Simulation summary

| compound | symmetry | theory | Ta–neighbour distance averaged over the 12 closest atoms [Å] | Hf–neighbour distance averaged over the 12 closest atoms [Å] |
|---|---|---|---|---|
| HfTa3Rh4 | Cm | GGA-PBEsol | 2.862 | 2.866 |